Calculated properties

Q: What does HSE06 hybrid DFT give for AgF5HSb [I4mm] (remark: doubtful: it includes the strain energy of another functional's geometry)?
A: The E_form is -1.74 eV atom⁻¹.

Q: What does r²SCAN+D3(BJ) give for the Pt-Cu-Sn compound Pt4CuSn [C2/m]?
A: The E_form is -0.24 eV atom⁻¹.

Task: estimate the rMS-RPBEl result for the Ta-Rh-Ni-Cu compound TaRhNiCu [I-4m2] (remark: doubtful: it includes the strain energy of another functional's geometry).
Answer: E_form -0.36 eV atom⁻¹

Task: estimate the GGA-PBEsol result for strontium tantalum oxide (SrTa2O6) [P-31m].
Answer: E_form -3.07 eV atom⁻¹

Q: What does HSE06 hybrid DFT give for ClNiO3Sr2 [P4/nmm] (remark: doubtful: it includes the strain energy of another functional's geometry)?
A: The E_form is -2.18 eV atom⁻¹.

Task: estimate the BEEF-vdW result for a sheet of nickel tantalum selenide (NiTa2Se6) [C2/m] (number of layers: 1) (remark: doubtful: it includes the strain energy of another functional's geometry).
Answer: E_form -0.57 eV atom⁻¹

Q: What does SevenNet-l3i5 (machine-learned potential) give for the Ta-Mo-Co-Pt compound TaMoCo5Pt [Amm2]?
A: The E_form is -0.24 eV atom⁻¹.

Q: What does HSE06 hybrid DFT give for lead cadmium tin selenide (Pb2Cd2SnSe5) [R-3m]?
A: The E_form is -0.56 eV atom⁻¹.

Q: What does MACE-MPA-0+D3(BJ) (machine-learned potential) give for Hf4S5Se5Zr [Cm]?
A: The E_form is -1.53 eV atom⁻¹.

Task: estimate the HSE06 hybrid DFT result for TiNb2Cu12 [I4/m] (remark: doubtful: it includes the strain energy of another functional's geometry).
Answer: E_form 0.12 eV atom⁻¹

Q: What does DFT-LDA give for Zr8MoWGe6 [I-42m] (remark: doubtful: it includes the strain energy of another functional's geometry)?
A: The E_form is -0.75 eV atom⁻¹.

Task: estimate the HSE06+D3(BJ) result for a sheet of silver ruthenium bromide (Ag2RuBr6) [R-3] (number of layers: 1) (remark: doubtful: it includes the strain energy of another functional's geometry).
Answer: E_form -0.45 eV atom⁻¹

Q: What does SevenNet-l3i5 (machine-learned potential) give for Ni12AlAgCu2 [P-1]?
A: The E_form is -0.03 eV atom⁻¹.

Q: What does GGA-PBEsol give for SrCaZrPbO6 [R3]?
A: The E_form is -2.57 eV atom⁻¹.

Q: What does r²SCAN-L give for the V-Al compound V5Al2 [C2/m] (remark: doubtful: it includes the strain energy of another functional's geometry)?
A: The E_form is -0.18 eV atom⁻¹.

Task: estimate the HSE06 hybrid DFT result for Cd2Zn2Se3Te [C2] (remark: doubtful: it includes the strain energy of another functional's geometry).
Answer: E_form -0.74 eV atom⁻¹